Simulation summary

According to DFT-PBE, Rb2SnF6 (space group P-3m1) (on the lattice of Rb2GeF6) has an electron effective mass of 0.70 electron masses.
According to rev-vdW-DF2, orthorhombic ordered PbS0.25Se0.5Te0.25 (space group Pmm2) (-4.5% isotropic strain within the (001) plane) (remark: doubtful) has an electron effective mass of 0.57 electron masses.
At the GLLB-SC level, trigonal PbCdSe2 (space group P3m1) shows an electron effective mass of 0.39 electron masses.
According to DFT-r2SCAN, In2GaAl2P5 (space group R3m) has an electron effective mass of 0.16 electron masses.
At the rSCAN level, hexagonal ordered W0.5Mo0.5Te2 (space group P-6m2) shows an electron effective mass of 0.47 electron masses.
According to DFT-r2SCAN, rhombohedral ordered GaP0.2As0.8 (space group R3m) has an electron effective mass of 0.07 electron masses.
According to DFT-PBE, monoclinic Mg3Hg3Se5S (space group Cm) (+1% isotropic strain within the (001) plane) (remark: doubtful: the gap is so narrow that the bands may be inverted) has an electron effective mass of 0.04 electron masses.
According to DFT (LDA), orthorhombic GeO2 (space group C222_1) has an electron effective mass of 0.48 electron masses.
At the vdW-DF-cx level, orthorhombic ordered W0.75Mo0.25S2 (space group Imm2) (uniaxial [100] strain of +1%) (remark: doubtful) shows an electron effective mass of 0.57 electron masses.
At the PBE+D3(BJ) level, hexagonal ordered W0.5Mo0.5O2 (space group P-6m2) shows an electron effective mass of 0.65 electron masses.
At the DFT-r2SCAN level, orthorhombic LaTaN2O (space group Fmmm) (uniaxial [010] strain of +1%) (remark: doubtful) shows an electron effective mass of 0.38 electron masses.
According to mBJ, hexagonal B2NAs (space group P-6m2) has an electron effective mass of 0.15 electron masses.
According to DFT-PBEsol, tetragonal ordered LaGa0.5Al0.5O3 (space group P4/mmm) (5 GPa) has an electron effective mass of 0.52 electron masses.
At the DFT-PBE level, alpha-MgSO4 shows an electron effective mass of 0.50 electron masses.
At the DFT (LDA) level, trigonal Mg2ZnO3 (space group P3m1) (-0.8% isotropic strain within the (0001) plane) shows an electron effective mass of 0.33 electron masses.
According to DFT-PBEsol, monoclinic Sc2BiFeO6 (space group Cm) (remark: doubtful) has an electron effective mass of 5.07 electron masses.